First-principles data

* H3BOF4 (space group P-1), at 1.5 gigapascals: r²SCAN+D3(BJ) frequency of the lowest Γ-point optical mode (negative values denote imaginary frequencies) 90.42 1/cm
* InNb5 (space group P4/mmm), under biaxial strain of +3.6% in the (001) plane: PET-OMat-S (machine-learned potential) frequency of the lowest Γ-point optical mode (negative values denote imaginary frequencies) 68.49 1/cm
* Ba2SrAs2 (space group P-3m1), -0.75% biaxial strain in the (0001) plane: r2SCAN meta-GGA frequency of the lowest Γ-point optical mode (negative values denote imaginary frequencies) 69.69 1/cm
* double perovskite Ba2YSbO6 (space group Fm-3m): DFT (PBEsol) (remark: doubtful: two programs disagree under PBEsol) frequency of the lowest Γ-point optical mode (negative values denote imaginary frequencies) -64.90 1/cm
* MoGaO4F (space group P4/nmm), at 8 gigapascals: DFT (PBEsol) frequency of the lowest Γ-point optical mode (negative values denote imaginary frequencies) -131.8 1/cm
* CdHgZn2Se4 (space group P3m1), +2.25% shear strain between [11-20] and [1-100]: DFT (PBEsol) frequency of the lowest Γ-point optical mode (negative values denote imaginary frequencies) 21.40 1/cm
* CsCl-type ruthenium aluminide, applied [001]–[110] shear of +3%: HSEsol frequency of the lowest Γ-point optical mode (negative values denote imaginary frequencies) 305.1 1/cm
* RhRuHfMg (space group F-43m): DFT (PBEsol) frequency of the lowest Γ-point optical mode (negative values denote imaginary frequencies) 157.7 1/cm, λ 0.233, average distance an electron travels between collisions at 300 K 11.66 nm
* RuWTa2 (space group Fm-3m): HSE06 hybrid DFT frequency of the lowest Γ-point optical mode (negative values denote imaginary frequencies) 170.9 1/cm
* ordered Hg0.8Mg0.2S (space group R-3m): MACE-MPA-0 (machine-learned potential) frequency of the lowest Γ-point optical mode (negative values denote imaginary frequencies) -122.0 1/cm
* B4NAs2Sb (space group I-42m), at 0.5 GPa: DFT (PBEsol) frequency of the lowest Γ-point optical mode (negative values denote imaginary frequencies) 184.9 1/cm
* SnAgSb (space group P4/nmm): DFT (PBEsol) frequency of the lowest Γ-point optical mode (negative values denote imaginary frequencies) 29.16 1/cm
* Sn2CGe (space group P6_3mc), under biaxial strain of -3.6% in the (10-10) plane: r2SCAN meta-GGA frequency of the lowest Γ-point optical mode (negative values denote imaginary frequencies) 33.74 1/cm
* Ba2GeTe2F2 (space group P-4m2): PET-MAD-S 1.6 (machine-learned potential) frequency of the lowest Γ-point optical mode (negative values denote imaginary frequencies) 34.30 1/cm
* Mg4ZnTe5 (space group I-4m2): DFT (PBEsol) frequency of the lowest Γ-point optical mode (negative values denote imaginary frequencies) 34.73 1/cm, relative permittivity εr (electronic contribution, averaged over directions) 6.197, isotropic average of the lattice thermal conductivity tensor at 300 K 6.771 W/m·K, lattice contribution to the thermal conductivity normal to the c axis at 300 K 7.511 W/m·K, lattice thermal conductivity (κxx + κyy + κzz)/3 at 300 K with one isotope per element 6.944 W/m·K, isotropically averaged refractive index n(λ → ∞) 2.489
* ordered Rb0.5Cs0.5IS3 (space group Pm): DFT (PBEsol) frequency of the lowest Γ-point optical mode (negative values denote imaginary frequencies) 30.99 1/cm
* In2NbTi3 (space group P4/mmm), at 10 gigapascals: HSE06 hybrid DFT frequency of the lowest Γ-point optical mode (negative values denote imaginary frequencies) 103.5 1/cm
* BaLaPd2Sb2 (space group P-3m1): HSE06 hybrid DFT frequency of the lowest Γ-point optical mode (negative values denote imaginary frequencies) 55.51 1/cm
* CuAuAgSbTe4 (space group P222), at the lattice parameters of AgAuCuVTe4: PET-MAD-S 1.6 (machine-learned potential) frequency of the lowest Γ-point optical mode (negative values denote imaginary frequencies) -39.84 1/cm
* NbLaCa2O6 (space group R3): DFT (PBEsol) frequency of the lowest Γ-point optical mode (negative values denote imaginary frequencies) 133.5 1/cm, relative permittivity εr (electronic contribution, averaged over directions) 4.541, isotropically averaged refractive index n(λ → ∞) 2.131, double refraction (ne − no) -0.049
* ordered BaMg0.5Cd0.5Zn2Au2 (space group C2/m), at the lattice parameters of Ba2MgInAu4Zn4: PET-OMat-S (machine-learned potential) frequency of the lowest Γ-point optical mode (negative values denote imaginary frequencies) 40.77 1/cm
* Fe3Ag3O4 (space group R-3m), on the lattice of Ag3Au3O4: DFT (PBEsol) frequency of the lowest Γ-point optical mode (negative values denote imaginary frequencies) 36.90 1/cm
* SnNbTi2 (space group P4/mmm): DFT (PBEsol) frequency of the lowest Γ-point optical mode (negative values denote imaginary frequencies) 143.0 1/cm, ab-plane electron-phonon resistivity at 300 K 24.82 micro-ohm cm, c-axis electron-phonon resistivity at 300 K 34.91 micro-ohm cm, λ 0.381, average distance an electron travels between collisions at 300 K 4.737 nm
* Rh3Nb2Mg (space group P4/mmm): PET-OMat-S (machine-learned potential) frequency of the lowest Γ-point optical mode (negative values denote imaginary frequencies) 79.45 1/cm